niobium (#229) (fully relaxed (001)[100] shear deformation) was studied in r2SCAN meta-GGA (remark: the structure may change to another form before the highest stress), where its d(Nb–Nb) (most elongated Nb–Nb bond, shear strain γ = 4.4%) equals 2.903 angstrom, its d(Nb–Nb) (most elongated Nb–Nb bond, shear strain γ = 5.2%) equals 2.912 angstrom, its d(Nb–Nb) (most elongated Nb–Nb bond, shear strain γ = 6.1%) equals 2.920 angstrom, its d(Nb–Nb) (most elongated Nb–Nb bond, shear strain γ = 7%) equals 2.929 angstrom, its d(Nb–Nb) (most elongated Nb–Nb bond, shear strain γ = 10.5%) equals 2.966 angstrom and its d(Nb–Nb) (most elongated Nb–Nb bond, shear strain γ = 14%) equals 3.004 angstrom.